Simulation summary

Within r2SCAN+D3(BJ), the (100) facet of tetragonal PdHf2 in I4/mmm (film thickness 9.8 Å) (remark: doubtful: it includes the strain energy of another functional's geometry) is found to have a surface energy of 2.54 J/m2.
The (100) facet of monoclinic ReVSi4 in C2/m (film thickness 7.7 Å) was studied in DFT-PBE (remark: doubtful: it includes the strain energy of another functional's geometry), where its surface energy equals 2.42 J/m2.
The (010) facet of monoclinic AgAu3Pd2 in C2/m (film thickness 12.8 Å) was studied in DFT-r2SCAN, where its surface energy equals 1.39 J/m2.
The (11-20) facet of trigonal In2AuNi2 in P3m1 (film thickness 4.3 Å) was studied in MACE-MPA-0 (machine-learned potential), where its surface energy equals 0.84 J/m2.